SnZn2PtRh4 (P4/mmm) by r2SCAN => resistivity times mean free path along worst axis 28.4 ×10⁻¹⁶ Ω m²